MnP-type nickel monosilicide (001) in #62, t_film = 11.0 Å
functional: PBE
remark: doubtful: it includes the strain energy of another functional's geometry
surface energy σ: 1.89 J/m2

SnPbGe2 (11-20) in #156, t_film = 8.9 Å
functional: PET-OMAD-S (machine-learned potential)
surface energy σ: 0.64 J/m2

orthorhombic nickel germanide (001), t_film = 5.8 Å
functional: PBE
surface energy σ: 1.31 J/m2

W2Mo5 (100) in #12, t_film = 14.0 Å
functional: PBEsol
surface energy σ: 3.68 J/m2

CsRbFCl (110) in #99, t_film = 12.6 Å
functional: SevenNet-l3i5+D3(BJ) (machine-learned potential)
surface energy σ: 0.17 J/m2

tetragonal indium monotelluride (100) in #140, t_film = 4.3 Å
functional: PBE
surface energy σ: 0.15 J/m2

PdPt (100) in #129, t_film = 4.1 Å
functional: PET-OMAD-S (machine-learned potential)
surface energy σ: 2.07 J/m2

cadmium antimonide (010) in #61, t_film = 4.1 Å
functional: PBE+D3(BJ)
remark: doubtful: it includes the strain energy of another functional's geometry
surface energy σ: 0.53 J/m2

TiW3 (010) in #65, t_film = 9.0 Å
functional: EAM (force field)
surface energy σ: 2.23 J/m2

alpha-quartz beryllium fluoride (0001), t_film = 8.8 Å
functional: PBE+D3
remark: doubtful: it includes the strain energy of another functional's geometry
surface energy σ: 0.94 J/m2

TiGeO4 in Pmn21, (100) surface, 8.7 Å film
functional: MACE-MPA-0 (machine-learned potential)
surface energy σ: 1.31 J/m2

baddeleyite-type TaNO (001), t_film = 7.7 Å
functional: r2SCAN
remark: doubtful: it includes the strain energy of another functional's geometry
surface energy σ: 1.79 J/m2